r²SCAN+U predicts that Mg7PtMo16O32 in Fmm2 has a volume per atom of 12.2 Å³/atom.

r²SCAN gives the (10$\bar{1}$0) surface plane of hcp ruthenium metal in P6$_3$/mmc a work function of 4.77 eV. In experiments on it, the work function is 4.6 eV (single crystal, (10-10) face, recommended from several methods).

r²SCAN+rVV10 predicts that tetragonal Sm$_{16}$Zn$_7$GaSb$_{32}$ in I$\bar{4}$2m has a volume per atom of 26.8 Å³/atom.

r²SCAN predicts that the (110) surface of TiIrGe in Ima2 has a F adsorption energy (r2SCAN) of -2.366 eV.

r²SCAN+rVV10 predicts that the (100) surface plane of orthorhombic thulium sesquisulfide (Tm$_2$S$_3$) in Pnma has a surface energy γ of 0.87 J/m2.

r²SCAN predicts that the (010) surface plane of orthorhombic Hf$_4$O in Cmce has a surface energy γ of 1.94 J/m2.

HSE06 predicts that tetragonal ordered ZnTe$_{0.5}$S$_{0.5}$ in I$\bar{4}$2d has a theoretical E$_g$^dir of 2.51 eV and a theoretical band gap with SOC of 2.37 eV. Experiment gives ZnTe0.5S0.5 (alloy) a band gap of 2.36 eV.

r²SCAN predicts that the (10$\bar{1}$0) surface plane of hexagonal PrRhIn in P$\bar{6}$2m has a work function of 2.93 eV.

r²SCAN gives the (02$\bar{2}$1) surface plane of rhombohedral La$_3$Pd$_4$ in R$\bar{3}$ a surface energy γ of 1.04 J/m2.

r²SCAN gives AgCo7Ge8Te8 in P1 an enthalpy of formation of -0.06 eV atom⁻¹.

r²SCANh predicts that trigonal BaPtTeO$_6$ in P312 has a magnetic moment of 0.00 μB/atom.

LDA gives Hf5O2N5 in C2/m a volume per atom of 11.2 Å³/atom.

r²SCAN predicts that the (100) surface plane of monoclinic Co$_3$Ge$_4$ in C2/m has a surface energy γ of 1.41 J/m2.

r²SCAN predicts that the (111) surface of Ba7CaZn16O24 in Fmmm has a surface energy γ of 0.89 J/m2.

r²SCAN predicts that tetragonal Al$_2$GeS in I$\bar{4}$2d has a calculated density of 3.01 g/cm3, an energy above the convex hull of competing phases of 41 meV per atom and an E$_{coh}$ per atom of 4.01 eV atom⁻¹.

r²SCAN gives the (10-10) facet of Cu3Pt2Sm in P6/mmm, hexagonal a surface energy γ of 1.65 J/m2.